GGA-PBE gives ZrBaS2 in R-3m, #166 (uniaxial strain ε = +2.25% along [1-100]) an average volume per atom of 23.7 Å^3/atom.
PBE+U predicts that Cr3ZnFe8O16 in P-4m2 has a magnetization M of 1.00 μB per atom.
GGA-PBEsol gives MnS in P63/mmc, #194 (remark: doubtful) an average DOS within approximately ±0.2 eV of the Fermi level of 0.065 states/eV per atom.
PBE+D3(BJ) predicts that P2Se3 in P21/c, #14 (at the lattice parameters of As2Se3) has a computed energy band gap of 1.24 eV.